Formula; Symmetry; Functional; Calculated band-gap energy [eV]
NaSi; No. 15; HSE06 hybrid DFT; 1.68
AsGeSe; No. 52; r²SCAN+rVV10; 1.79
Cu2HgSiSe2S2; C2; HSE06 hybrid DFT; 1.23
Cu2InTe3; No. 9; HSE06 hybrid DFT; 0.00
F5MgMn; No. 2; HSE06 hybrid DFT; 3.72
Hf2NZn; No. 63; HSE06 hybrid DFT; 0.00
Al4AsSb3; No. 215; HSE06+D3; 1.51
Cd2SeTe3Zn2; No. 35; HSE06 hybrid DFT; 1.57